Calculated properties

amorphous In2O3, O atom (neighbours In at 2.03 Å (which has 4 O), In at 2.08 Å (6 O), In at 2.09 Å (5 O); 2.72 Å from the defect) at an O vacancy holding one H (charge +1; as H on metal; the missing O was bonded to 4 In; nearest metals In at 2.0 Å, In at 2.1 Å, In at 2.4 Å, In at 2.4 Å and In at 3.7 Å) / r²SCAN (remark: such values missed their lab check; a learned potential made the glass) / quadrupole coupling C_Q of ¹⁷O 4.86 MHz / field-gradient asymmetry η 0.56
AlN(0001), with NH2 on three in four of the top Al atoms and NH3 on the rest, carrying the product of Ru(tmm)(CO)3 → Ru(tmm)(CO)2* + CO, reaction Ru(tmm)(CO)2* + H2 → RuH(CO)2(tmm·H)* (and then RuC6H8O2 leaves to the gas), 1.00 nm² supercell, gas pressure 10 Pa / transition-state theory on HSE06-D3(BJ)//r2SCAN+rVV10 (remark: not checked against measurements; an upper limit; the polar slab has an unscreened field; the precursor's own reaction is doubtful; the saddle may be that of another motion) / log10 of the net rate per site in s⁻¹, ignoring competing reactions (150 °C) -5.6 / log10 of the net rate per site in s⁻¹, ignoring competing reactions (250 °C) -3.8 / log10 of the net rate per site in s⁻¹, ignoring competing reactions (350 °C) -2.5 / log10 of the net rate per site in s⁻¹, ignoring competing reactions (450 °C) -1.6
1T-ZrS2 monolayer, free-standing, with one top-side S point vacancy and one Sn atom, landing site for approach from below / r2SCAN+rVV10 (remark: the spin state depends on the k-mesh) / Hirshfeld moment of Sn 0.04 μB / net spin moment 2 μB
gaseous MoH2Cl2, name: dichlorodihydridomolybdenum / ωB97M-V without VV10//ωB97X-D3(BJ) (remark: not checked against measurements) / mean static electronic polarizability 11.0 Å³
gas-phase dissociative ionization e⁻ + WF6(NHMe2) → WF5(NHMe2) + F⁺ + 2 e⁻ / PBE0-D3(BJ)//ωB97X-D3(BJ) (remark: not checked against measurements) / thermochemical threshold energy at 0 K 21.28 eV
monoclinic zirconium(IV) oxide, magnesium substitutional on zirconium (Mg_Zr), charge 0, atom: O with 1 O at 1.49 Å, 1 Mg at 2.06 Å and 1 Zr at 2.22 Å, 2.1 Å from the defect / r2SCAN ΔSCF (remark: such values missed their lab check) / core-level O 1s binding-energy shift (relative to the same site in the perfect crystal) 2.18 eV / core-level O 1s binding-energy shift (relative to the mean over O's sites in the perfect crystal) 1.96 eV / initial-state part of the O 1s shift (relative to the same site in the perfect crystal) 1.89 eV / final-state (screening) part of the O 1s shift (relative to the same site in the perfect crystal) 0.29 eV
adsorbate-free W(110) surface, ordered monolayer of the alkyne C20H38 (R-C≡CH → RCC* + ½ H2, R = octadecyl), grafting density 4.72 molecules/nm², 1 per simulation cell / rev-vdW-DF2 (remark: this kind of calculation missed its lab check) / monolayer thickness (from the uncoated surface's top atom to the molecules', not counting H) 20.9 Å
interstitial O in non-crystalline Ga-Zn oxide of metal ratio Ga:Zn = 2:1, peroxide configuration when the defect charge is 0, one O coordinated by two Ga (1.86, 1.92 Å), the other by Ga (2.04 Å) and Zn (2.11 Å) / HISS (remark: a learned potential made the glass; not checked against measurements, and a related check on crystals missed; one site in one model) / transition level below conduction band (0/-2) 2.20 eV / transition level above valence band (0/-2) 1.50 eV
M-phase (P21/c) Hf0.5Zr0.5O2 (110) film with 4 layers of metal ions and vacuum on both sides, bare, with alternating planes of hafnium and zirconium / r2SCAN+rVV10 (remark: not checked against measurements) / effective coordination number in cation layer 1 (counted from the surface, mean of both faces) 5.3 / effective coordination number in cation layer 2 (counted from the surface, mean of both faces) 6.35
Ru(acac)(CO) adsorbed on Ru/Si-terminated CsCl-type RuSi(110), acac: acetylacetonate / rev-vdW-DF2 / shortest bond from adsorbate Ru to surface Si 2.27 Å / shortest bond from adsorbate Ru to surface Ru 2.85 Å / shortest bond from adsorbate C to surface Ru 2.07 Å / longest C-C bond length within the adsorbate 1.50 Å / longest Ru-O bond length within the adsorbate 2.19 Å / longest C-O bond length within the adsorbate 1.27 Å
indium zinc oxide (amorphous, 1 In per 3 Zn), O atom (bonded to 2 In and 2 Zn; 2.75 Å from the defect) at an O vacancy (charge +2; the missing O was bonded to 2 In and 1 Zn; nearest metals In at 2.3 Å, Zn at 2.3 Å, In at 2.7 Å, Zn at 2.8 Å and Zn at 2.9 Å) / r²SCAN (remark: not checked against measurements; a learned potential made the glass; without the cell's charged background, about 0.2 eV higher per unit of positive charge; with the core hole its sign may differ) / initial-state O 1s binding-energy shift (relative to its element's mean in the defect-free film) 0.10 eV / initial-state O 1s binding-energy shift (relative to the same atom without the defect) 0.20 eV
(3-aminopropyl)triethoxysilane adsorbed on bare Ru(0001), coverage 0.63 × 10¹⁴ cm⁻², molecular state / vdW-DF2 (remark: the same calculation in r2SCAN+rVV10 missed its lab check) / adsorption energy (negative if bound) -1.63 eV
zinc-blende BP (F-43m), C on B's site, charge +1, no free-carrier scattering, 1e20 defects/cm³ / HSE06 (partly with r2SCAN force constants) + T-matrix and Boltzmann transport (remark: the same calculation in r2SCAN missed its lab check on dopants that give free carriers) / mean phonon-defect scattering rate from the force-constant change alone (1.5 THz) 0.0011 ns⁻¹ / mean phonon-defect scattering rate from the force-constant change alone (2 THz) 0.0037 ns⁻¹ / mean phonon-defect scattering rate from the force-constant change alone (3 THz) 0.022 ns⁻¹ / mean phonon-defect scattering rate from the force-constant change alone (4 THz) 0.082 ns⁻¹ / mean phonon-defect scattering rate from the force-constant change alone (6 THz) 0.73 ns⁻¹ / mean phonon-defect scattering rate from the force-constant change alone (8 THz) 4.6 ns⁻¹
CH3CH(CH3)NCHCHNC(CH3)CH3* → CH3CH(CH3)NCHCHNC(CH2)CH3* + H* on Ni/Si-terminated NiSi(111) / harmonic transition-state theory on optB88-vdW//rev-vdW-DF2 (remark: the same calculation in rev-vdW-DF2 missed its lab check on barriers; the surface itself rearranges) / log10 of the forward rate constant in s⁻¹ (200 °C) 5.7 / log10 of the forward rate constant in s⁻¹ (300 °C) 7.0 / log10 of the forward rate constant in s⁻¹ (400 °C) 7.9
amorphous InGaZnO_x (In/Ga/Zn molar ratio 4/2/3), O atom (bonded to 2 In and 1 Ga; 2.85 Å from the defect) at an O vacancy holding one H (charge +1; as H on metal; the missing O was bonded to 1 In, 1 Ga and 1 Zn; nearest metals Ga at 2.0 Å, Zn at 2.0 Å, In at 2.2 Å, In at 3.2 Å and In at 3.3 Å) / HSE06 on r2SCAN geometries (remark: such values missed their lab check; a learned potential made the glass; includes a lasting rearrangement of the glass) / quadrupole coupling C_Q of ¹⁷O 5.61 MHz
CHNH2 adsorbed on Cu(111) / optB88-vdW//rev-vdW-DF2 (remark: the same calculation in rev-vdW-DF2 missed its lab check) / formation energy (against CH4(g), NH3(g) and H2(g)) 2.02 eV